Computed values

EAM (force field) predicts that Pd$_2$PtFe (P3m1) has a cell volume per atom of 14 Å^3/atom.
PET-OMat-S (machine-learned potential) gives CoPd$_2$NbSi$_4$ (Pm) a cell volume per atom of 14 Å^3/atom.